First-principles data

HfTi<sub>2</sub>Ge<sub>2</sub> (P4/mbm), (100) face, 10.4 Å thin film
functional: GGA-PBEsol
average DOS within approximately ±0.2 eV of the Fermi level: 0.989 states/eV per atom

SrMg<sub>2</sub>Ag<sub>4</sub> (I4/mmm), (100) face, 7.2 Å thin film
functional: HISS
remark: doubtful
average DOS within approximately ±0.2 eV of the Fermi level: 0.406 states/eV per atom

Mn2Ni4Zn3 (C2/m), (001) surface, 22.1 Å film
functional: AM05
average DOS within approximately ±0.2 eV of the Fermi level: 0.583 states/eV per atom
spin polarization near the Fermi level: -4.22 %
largest on-site spin moment: 3.031 μB

Mg<sub>3</sub>La<sub>3</sub>PdIn<sub>2</sub> (P-62m), (10-10) face, 6.6 Å thin film
functional: r²SCAN+SOC
remark: doubtful
average DOS within approximately ±0.2 eV of the Fermi level: 1.261 states/eV per atom